crystal, symmetry, case, method, result
delta-GaSe, P63mc, "sheet, 2 layers", MACE-MPA-0+D3(BJ) (machine-learned potential), cleaving energy 0.34 J/m^2
FeB-type TiSi, Pnma, "(100) surface, 16.1 Å film", DFT-PBEsol, ⟨d_NN⟩ 2.451 angstrom; film thickness (nucleus to nucleus) 14.53 angstrom; shortest nearest-neighbor distance 2.364 angstrom
ordered Mo0.5W0.5S2, P-6m2, "neutral point defect Mo_{i}, (0001) biaxial strain ε = -1%, 24-atom cell, relative to the pure elements", rev-vdW-DF2, formation enthalpy 2.69 eV
ordered Hf0.75Ti0.25O2, I-42m, -, DFT-PBEsol, crystallographic density D_x 9.237 g/cc; ⟨d_NN⟩ 1.970 angstrom; length of lattice vector a 4.985 angstrom; c-axis lattice parameter 10.29 angstrom; mean interatomic distance between hafnium and its 4 nearest neighbouring atoms 2.078 angstrom; mean interatomic distance between titanium and its 4 nearest neighbouring atoms 1.855 angstrom